Calculated properties

FeCo$_{4}$ intermetallic (I4/mmm, #139) / EAM (force field) (remark: without LO-TO splitting) / ω$_{max}$(Γ): 293 cm⁻¹
WC-type NbN (P$\bar{6}$m2, #187), (11$\bar{2}$0)-oriented surface, 7.3 Å film / rev-vdW-DF2 (remark: doubtful: it includes the strain energy of another functional's geometry) / specific surface energy: 3.32 J m-2
MoSeTe (P2$_{1}$/m, #11), two-dimensional crystal, 1 layer / LDA / mean density of states in a window of roughly ±0.2 eV centred on E$_{F}$: 0.323 states/eV per atom
SrCu$_{2}$Sb$_{2}$ (strontium copper antimonide) (P4/nmm, #129) / r²SCAN / mean density of states in a window of roughly ±0.4 eV centred on E$_{F}$: 0.274 states/eV per atom